Computed values

When Bi₃SbO₂S₄ (Cm) is calculated with PBEsol, the transverse speed of sound in a polycrystal is 1.844 km/s and the elastic Debye temperature is 219.6 K.